DFT results

According to r2SCAN, Al4PSb3 (I-42m, tetragonal) (fixed Al4AsSb3 cell) has an average distance from each atom to its closest neighbor of 2.530 angstrom and a P-site bond length averaged over the 4 nearest neighbours of 2.436 angstrom.
According to Stillinger-Weber (force field), Cd4S6SeZn3 (R3m, rhombohedral) has a volume of 22.9 A^3/atom.
According to HSE06, HgSTe3Zn3 (P3m1, trigonal) (+0.8% isotropic strain within the (10-10) plane) has a computed smallest direct gap of 0.463 eV, a strain energy of 1.003 meV per atom and an average in-plane normal stress (+ tensile, − compressive) of 0.720 GPa.
At the LDA level, Cd2S2SeTeZn2 (Cm, monoclinic) (remark: doubtful: it includes the strain energy of another functional's geometry) shows a formation energy of -0.54 eV atom⁻¹.
According to r2SCAN, C4Hf3Ta (I4/mmm, tetragonal) has an electron-phonon resistivity at 300 K of 15.1 uOhm cm.
At the BEEF-vdW level, KLaO2 (P63/mmc, hexagonal) shows a formation energy of -2.74 eV atom⁻¹.
At the vdW-DF-cx level, AlMoV2 (Immm, orthorhombic) shows a near-Fermi-level density of states (DOS, window half-width ≈ 0.4 eV) of 1.078 states/eV per atom.
According to PET-OMat-S (machine-learned potential), AlNaSe2SnTe2 (C2, monoclinic) has an isotropic aggregate VS of 1.431 km s⁻¹ and a Debye characteristic temperature from elastic data of 145.4 K.
At the PBEsol level, C15 Cr2Ta (+0.75% isotropic strain within the (111) plane) (remark: without LO-TO splitting) shows a maximum zone-center phonon frequency (no LO-TO splitting) of 416 cm⁻¹.
At the r2SCAN level, TiRuSi (Pnma) shows a Debye characteristic temperature from elastic data of 481.1 K.
At the vdW-DF2 level, S6Sn2Ti (C2/m, monoclinic) shows a formation energy of -0.72 eV atom⁻¹.
At the PET-MAD-S 1.6 (machine-learned potential) level, Cd2SeTe2Zn (Cm, monoclinic) shows a compression modulus of 44 GPa.